{"compound": "RhScGe", "space_group": "P6̄2m", "system": "+0.8% strain applied along the [112̄0] axis", "method": "HISS", "density of states within about 0.2 eV of the Fermi level [states/eV per atom]": 0.218, "energy relative to the unstrained cell [meV/atom]": 0.795, "uniaxial stress, positive in tension [GPa]": 1.889}
{"compound": "In₂PtPdLa₂N₂", "space_group": "P2₁/m", "method": "SCAN+rVV10", "remark": "doubtful: it includes the strain energy of another functional's geometry", "formation energy [eV per atom]": -0.93}
{"compound": "SnIrBa", "space_group": "P4/nmm", "system": "lattice parameters set to BaIrGe values", "method": "HSE06", "calculated band gap [eV]": 0.00}
{"compound": "MoWCd₂N₄", "space_group": "P6̄m2", "method": "SevenNet-0 (machine-learned potential)", "remark": "doubtful: it relaxed to a cell whose proportions differ from the given one's by over 8%", "volume [Å³ per atom]": 11.8}
{"compound": "Ga2Al4N3P3", "space_group": "Cm", "system": "+1% biaxial strain in the (100) plane", "method": "r²SCAN", "energy relative to the unstrained cell [meV/atom]": 2.347, "mean in-plane stress, positive in tension [GPa]": 2.536}
{"compound": "WNb₃C₂N₂", "space_group": "P3m1", "method": "PBEsol", "remark": "doubtful: two programs disagree under PBEsol", "extinction coefficient at 589 nm": 2.080}
{"compound": "TiMnLaGe₂", "space_group": "I4̄m2", "method": "LDA", "orbital moment of the most magnetic element [μB]": 0.038, "Poisson's ratio (Hill average)": 0.301, "longitudinal speed of sound in a polycrystal [km/s]": 4.985, "transverse speed of sound in a polycrystal [km/s]": 2.660, "elastic Debye temperature [K]": 337.1}
{"compound": "SnU", "space_group": "Pm3̄m", "method": "r²SCAN", "formation energy [eV per atom]": -0.19}
{"compound": "AgLaSbF", "space_group": "P4/nmm", "method": "MS-B86bl", "density of states within about 0.2 eV of the Fermi level [states/eV per atom]": 0.033}
{"compound": "GaAlAg₄Y₆", "space_group": "C2/m", "system": "under biaxial strain of +2.4% in the (010) plane, other dimensions fixed", "method": "r2SCAN+rVV10", "calculated band gap [eV]": 0.00}
{"compound": "rutile-type NiF₂", "lab value": "ordered moment = 2 μB (tetragonal, for Ni, 23 K)", "method": "LDA", "largest spin moment on one atom [μB]": 1.539}
{"compound": "Ru₃Nb", "space_group": "I4/mmm", "system": "-1.2% strain applied along the [001] axis", "lab value": "unstrained Ru3Nb (phase not stated): band gap = 0 eV (a metal, no gap)", "method": "HSE06", "calculated band gap [eV]": 0.00}